Calculations on the (10-10) facet of Nb5WOs2 (space group R-3m) with r²SCAN yield a work function Φ of 3.9 eV.